DFT results

Compound; System; Functional; Remark; Result
otherwise clean (110)-oriented InP surface; "reaction C2H5* → H* + C2H4(g) (β-hydride elimination; the group's β H atom goes to a surface P atom that is bonded to its site) at two bonded surface atoms (In-C2H5 and bare P), surface cell area 1.47 nm²"; r2SCAN+rVV10; the reference surface relaxed to a lower form; d_H-P (new bond, final state) 1.42 Å
bare (100) face of TiN; inhibitor layer of hexanethiol (bound by HexSH → C6H13S* + ½ H2), 1.78 nm² surface unit cell; rev-vdW-DF2//r2SCAN+rVV10; r2SCAN+rVV10 missed its lab check on layers' densities and losses; saturated surface coverage, with filling stopped when sites run out or the energy gain per further molecule is more than 0.9 eV below that of the first 5.6 molecules per nm²